Computed values

With HSE06 + Boltzmann transport with a constant relaxation time, we obtain for YCu2Si2 (I4/mmm) (r²SCAN geometry) (remark: the same calculation in r2SCAN missed its lab check on Hall coefficients for a constant mean free path) a weak-field ordinary Hall coefficient at 295 K with the magnetic field along the a axis of 1.63 ×10⁻¹⁰ m³/C, a low-field ordinary Hall coefficient R_H at 295 K for B ∥ c of 0.492 ×10⁻¹⁰ m³/C and a directionally averaged low-field Hall coefficient R_0 at T = 295 K of 1.25 ×10⁻¹⁰ m³/C.